{"formula": "FeO2", "sg": "No. 12", "xc": "r2SCAN+U", "density [g/cm^3]": 4.21}
{"formula": "BaSiO2S", "sg": "No. 19", "xc": "r2SCAN+rVV10", "total magnetic moment per atom [μ_B/atom]": 0.00}
{"formula": "Li4VO4F", "sg": "No. 2", "xc": "r2SCAN", "calculated band gap Eg [eV]": 4.39}
{"formula": "LuPO4", "sg": "No. 88", "xc": "PBE", "total magnetic moment per atom [μ_B/atom]": 0.00}
{"formula": "GaSi2As", "sg": "No. 122", "xc": "r2SCAN+rVV10", "density [g/cm^3]": 3.91, "E_coh [eV per atom]": 3.93}
{"formula": "Ti2TaNb", "sg": "No. 225", "xc": "PBE", "mean atomic volume [Å³/atom]": 17.5}
{"formula": "VReMn", "sg": "No. 107", "xc": "r2SCAN", "density [g/cm^3]": 11.86, "formation energy ΔEcp relative to the most competing phases [meV atom⁻¹]": 126, "E_coh [eV per atom]": 5.31, "total density of states (TDOS) at EF [per eV per atom]": 0.49}
{"formula": "LaH(CN2)", "sg": "P21/m", "xc": "r2SCAN+rVV10", "total magnetic moment per atom [μ_B/atom]": 0.00}